HoOCl (P4/ncc, #130), orbitals: Cl Ho O by r²SCAN+rVV10 => proportion of chlorine s states at the top of the valence band of a free-standing single layer 0.00 %, relative Cl-p weight at the valence band edge of the isolated layer 6 %, proportion of holmium s states at the top of the valence band of a free-standing single layer 0.00 %, contribution of holmium d orbitals to the top of the valence band of an isolated single layer 4 %, proportion of oxygen s states at the top of the valence band of a free-standing single layer 0.00 %, relative O-p weight at the valence band edge of the isolated layer 88 %